Calculated properties

Crystal, Space group, System, Theory, Result
ordered SnS0.2Te0.8, "R-3m, rhombohedral", -, r2SCAN, volume 30.6 Å³ per atom
ordered InP0.75Sb0.25, "Amm2, orthorhombic", -, SOGGA, shear modulus (Hill average) 27.26 GPa; Young's modulus (Hill average) 71.05 GPa; Poisson's ratio (Hill average) 0.303; Vickers hardness (empirical estimate) 4.116 GPa; longitudinal speed of sound in a polycrystal 4.338 km/s; transverse speed of sound in a polycrystal 2.305 km/s
Ti4PAsBiSb, P2/m, -, vdW-DF3-opt1, density of states within about 0.2 eV of the Fermi level 0.648 states/eV per atom
ordered GaP0.25As0.25Sb0.5, "P-4m2, tetragonal", -, HISS+SOC, volume 24.6 Å³ per atom
V2HfSrO8, "C2/m, monoclinic", -0.75% [001] uniaxial strain, PET-OMat-S (machine-learned potential), volume 16.0 Å³ per atom
LaSrPSe, "R3m, rhombohedral", -, PET-MAD-S 1.6 (machine-learned potential), elastic constant C44 40.01 GPa; Poisson's ratio (Hill average) 0.231; longitudinal speed of sound in a polycrystal 4.523 km/s; transverse speed of sound in a polycrystal 2.676 km/s; elastic Debye temperature 285.8 K
ZrZnInAl, Pmmm, -, LDA, density of states within about 0.2 eV of the Fermi level 0.249 states/eV per atom; mean Fermi velocity 8.265 10⁵ m/s
TiGeN2O, Cc, -, PBEsol, lowest optical phonon at the zone centre (negative if imaginary) 129.2 cm⁻¹